Calculated properties

At the DFT (LDA) level, ordered SiS₀.₅Te₁.₅ (Cm, #8) shows a formation enthalpy of -0.14 eV atom⁻¹.
At the HSE06+D3(BJ) level, Re₃SnS₆Se₂ (P3m1, #156) shows a formation enthalpy of -0.27 eV atom⁻¹.
At the TM level, VFe2 (I4/mmm) (remark: doubtful) shows a formation enthalpy of -0.13 eV atom⁻¹.
At the DFT (LDA) level, HfSSe (P-3m1, #164) shows a formation enthalpy of -1.52 eV atom⁻¹.
According to rev-vdW-DF2, Ta₄SiC₂As (P-6m2, #187) has a formation enthalpy of -0.62 eV atom⁻¹.
According to DFT (PBEsol), LuAl₂N₃ (Imm2, #44) has a formation enthalpy of -1.41 eV atom⁻¹.
At the PET-OMat-S (machine-learned potential) level, TiCo₄Al₃ (I4/mmm, #139) shows a formation enthalpy of -0.61 eV atom⁻¹.
At the r²SCAN+D3(BJ) level, ordered GaTe₀.₅S₀.₅ (R3m, #160) shows a formation enthalpy of -0.54 eV atom⁻¹.
According to vdW-DF3-opt1, Pb₄MgS₃Se₂ (I4mm, #107) has a formation enthalpy of -0.75 eV atom⁻¹.
According to rev-vdW-DF2, SrSn₂Te₃ (P-3m1, #164) has a formation enthalpy of -0.79 eV atom⁻¹.
At the DFT (r2SCAN) level, BaSe3 (P-421m) shows a formation enthalpy of -1.24 eV atom⁻¹.
At the PET-MAD-S 1.6 (machine-learned potential) level, Ti₃W₃Al₂C₄ (P3m1, #156) shows a formation enthalpy of -0.58 eV atom⁻¹.